DFT results

r²SCAN+rVV10 run on trigonal Al₂Mg₂Te₂Se₃(0001) [P-3m1, trigonal] finished: specific surface energy = 0.1 J/m^2
r2SCAN meta-GGA run on tetragonal Re₅MoTi₄(113) [P4/mmm, tetragonal] finished: specific surface energy = 3.3 J/m^2
r2SCAN meta-GGA run on double perovskite NbScBa₂O₆(210) finished: specific surface energy = 1.3 J/m^2
r²SCAN+U run on delafossite RhCuO₂(10-11) [R-3m, rhombohedral] finished: specific surface energy = 1.7 J/m^2
r2SCAN meta-GGA run on hexagonal Cu₂Mg(21-30) [P6₃/mmc, hexagonal] finished: specific surface energy = 1.4 J/m^2
r2SCAN meta-GGA run on rhombohedral CuCo₄Ti₃(01-18) [R-3m, rhombohedral] finished: specific surface energy = 2.4 J/m^2
r²SCAN+rVV10 run on tetragonal Cu₂TlTe₂(103) [I4/mmm, tetragonal] finished: specific surface energy = 0.4 J/m^2
r2SCAN meta-GGA run on monoclinic Sc₅Ge₂(20-1) [C2/c, monoclinic] finished: specific surface energy = 1.3 J/m^2
r²SCAN+rVV10 run on rhombohedral Sn₃Sr₁₄As₁₂(12-32) [R3, rhombohedral] (remark: may be polar) finished: specific surface energy = 0.8 J/m^2
r²SCAN+rVV10 run on trigonal Bi₂SrO₆(0001) [P-31m, trigonal] finished: specific surface energy = 0.9 J/m^2
r2SCAN meta-GGA run on orthorhombic MoW(010) [Cmmm, orthorhombic] finished: specific surface energy = 3.3 J/m^2
r2SCAN meta-GGA run on rhombohedral Co₉ZrHf₂(10-11) [R-3m, rhombohedral] finished: specific surface energy = 2.5 J/m^2
r2SCAN meta-GGA run on orthorhombic AlFe₆B₂(112) [Immm, orthorhombic] finished: specific surface energy = 2.3 J/m^2
r2SCAN meta-GGA run on tetragonal Pt₇MgGe₂(114) [I4/mmm, tetragonal] finished: specific surface energy = 1.6 J/m^2
r2SCAN meta-GGA run on monoclinic V₄Sr₄O₁₁(001) [C2, monoclinic] (remark: may be polar) finished: specific surface energy = 1.2 J/m^2
r2SCAN meta-GGA run on orthorhombic Ir₃RuO₈(013) [Immm, orthorhombic] finished: specific surface energy = 2.0 J/m^2
r²SCAN+rVV10 run on BaIn2Te4 [Cccm], (011) surface finished: specific surface energy = 0.3 J/m^2
r2SCAN meta-GGA run on orthorhombic Be₄Ru(112) [Cmcm, orthorhombic] finished: specific surface energy = 2.4 J/m^2
r2SCAN meta-GGA run on Sc4PdZn3 [Im-3m], (100) surface finished: specific surface energy = 1.6 J/m^2
r2SCAN meta-GGA run on hexagonal Pb₃Li₂Na(20-21) [P6/mmm, hexagonal] finished: specific surface energy = 0.3 J/m^2
r2SCAN meta-GGA run on orthorhombic Mg₄BaSi₂(041) [Cmmm, orthorhombic] finished: specific surface energy = 0.7 J/m^2
r2SCAN meta-GGA run on orthorhombic ZrCuKTe₃(011) [Cmcm, orthorhombic] finished: specific surface energy = 0.3 J/m^2
r2SCAN meta-GGA run on Tl2Mn3Te6 [C2/m], (10-1) surface finished: specific surface energy = 0.2 J/m^2
r2SCAN meta-GGA run on monoclinic MgCu₂SiTeS₃(001) [Cm, monoclinic] (remark: may be polar) finished: specific surface energy = 0.9 J/m^2